DFT results

Re single atom on freestanding graphene with a one-hexagon pore whose 6 edge atoms are singly passivated by H by HSE06+rVV10 on r2SCAN+rVV10 geometries (remark: the same calculation in r2SCAN+rVV10 missed its lab check) → transition-state energy of through-layer migration, adatom on the pristine layer as reference 0.25 eV
ordered Ga0.125Al0.875N (Cm), C dopant on an Al site, an ordered alloy, on the 4b site with 4 N neighbours at a mean 1.89 Å by HSE06 hybrid DFT → nearest-neighbour C–N distance, charge state +1 1.56 Å, C off-site displacement, q = +1 0.02 Å, nearest-neighbour C–N distance, charge state 0 1.48 Å, C off-site displacement, q = 0 0.61 Å, nearest-neighbour C–N distance, charge state -1 1.56 Å, C off-site displacement, q = -1 0.97 Å
a Si dangling bond (backed by two Si and one O) near the interface of HfO2/SiO2 on Si(001), 0.6 Å into the Si from interface 1, the upper (001) face of Si against SiO2, total charge 0, reaction: Si• + H2O → Si-OH + H by r2SCAN meta-GGA (remark: one path at one site in one model; the released atom ends up bonded, not free; an end point may not be fully relaxed; not checked against measurements) → initial-state energy on the reaction path, measured from the bare neutral dangling bond and isolated H2O -1.64 eV, energy of the transition state with respect to the neutral dangling bond plus free H2O 0.35 eV, final-state energy, E_FS, with the bare neutral dangling bond and H2O in the gas phase as the energy zero -0.32 eV
short-circuited metal-ferroelectric-metal capacitor of P4mm PbTiO3(001) with IrO2-terminated SrIrO3(001) as the metal, 17 cation planes thick, ending in PbO, cubic perovskite SrIrO3 strained to fit the film, abrupt single-domain model by PBEsol on r2SCAN+rVV10 geometries (remark: the same calculation in r2SCAN+rVV10 missed its lab check; a band edge is near the Fermi level in r2SCAN+rVV10, so carriers may spill into the film; includes any change in the interface's bonding) → switching-induced shift of the electron injection barrier (P away from minus toward the electrode) 0.97 eV
bare W(110), reaction HfCl4 → HfCl3* + Cl* at a full inhibitor layer of butylphosphonic acid (bound by BuPO3H2 → PC4H10O3* + ½ H2; 5.4 per nm²), 1.48 nm² cell by rev-vdW-DF2//r2SCAN+rVV10 (remark: not checked against measurements; includes a rearrangement of the surface; the inhibitors move aside, over an unknown barrier) → reaction energy to the adsorbed products, relative to the separated reactants -0.10 eV
rutile TiO2 supercell (8 formula units) with 7 Sn substituting for Ti, one quasi-random cell, stress-free, space group Immm, the ideal rutile cell's axes a ≤ b by GGA-PBEsol (remark: not checked against measurements) → unit-cell dimension a 4.748 Å, cell length b 4.748 Å, length of lattice vector c 3.181 Å, V_f.u. 35.85 Å3, maximum deviation of the cell angles from 90° 0.1 °
amorphous Si3N4 surface terminated with 4.3 NH2 and 4.3 NH per nm², etch step (*N)3Si(NH2) + H2O(g) → (*N)2Si(NH2)(OH) + *NH (H2O breaking the Si-N back bond), at the Si that starts bonded to N at 1.73, N at 1.73, N at 1.79 and N at 1.79 Å, whose 1.79 Å bond breaks, 1.16 nm² cell by transition-state theory on RPBE//r2SCAN+rVV10 (remark: r2SCAN+rVV10 missed its lab check on barriers; its edge-sharing tetrahedra may be unusually reactive; one patch of a glass that a learned potential made; one site of one small amorphous model; the surface is metastable, as it has a lower form) → log10(r/s⁻¹) for barrier crossing per vacant site from the gas at 1 Torr and 25 °C -12.8, log10(r/s⁻¹) for barrier crossing per vacant site from the gas at 1 Torr and 250 °C -6.8, log10(r/s⁻¹) for barrier crossing per vacant site from the gas at 1 Torr and 600 °C -3.5, log10 of the rate constant in s⁻¹ for reaction from the adsorbed state at 25 °C -4.5
additional antimony atom in the amorphous SiO2 matrix, charge +3, Fermi level at mid-gap, mean over cells' lowest sites by HSE06 on r2SCAN geometries (remark: not checked against measurements; a learned potential made the glass) → solution energy relative to a free Sb atom 4.29 eV
HfO2:Al (monoclinic P21/c, 6.25 cat.% Al, compensating V_O at 1.56% of O sites, dopants sequentially filling adjacent cation planes ⊥ polar-phase c axis), stress-free, Hf30Al2O63 cell by r2SCAN+rVV10 (remark: not checked against measurements) → shortest edge length of the pseudo-cubic unit cell 5.083 Å, intermediate edge length of the pseudocubic cell 5.147 Å, longest cell edge in the pseudocubic setting 5.269 Å
lanthanum and cerium co-doped monoclinic Hf0.5Zr0.5O2 (P21/c) on 12.5% and 6.25% of cation sites respectively, with 3.12% of O sites vacant for charge compensation, stress-free, one quasi-random Hf13Zr13La4Ce2O62 cell by r2SCAN+rVV10 (remark: not checked against measurements) → shortest edge length of the pseudo-cubic unit cell 5.214 Å, intermediate edge length of the pseudocubic cell 5.275 Å, longest cell edge in the pseudocubic setting 5.349 Å
wz-GaN with a cation-site Y concentration of 8.33%, (0001) film at -3% biaxial strain, one quasi-random Ga44Y4N48 cell by HSE06 on r2SCAN+rVV10 geometries (remark: this method missed its lab check) → theoretical bandgap (counting any defect levels) 3.3 eV
single N2 molecule on suspended single-layer h-BN containing a one-ring, six-atom vacancy with 6 singly H-terminated edge atoms, at the transition state for passing through by r2SCAN+rVV10 → harmonic frequency of the adsorbate's highest mode (frozen substrate) 2442 cm⁻¹, ω_harm of the guest (2nd highest mode, fixed sheet) 231 cm⁻¹, 3rd highest harmonic normal-mode frequency of the guest with all host atoms frozen 221 cm⁻¹, 4th highest harmonic vibrational frequency of the guest with the sheet fixed 135 cm⁻¹, 5th highest harmonic vibrational frequency of the guest with the sheet fixed 127 cm⁻¹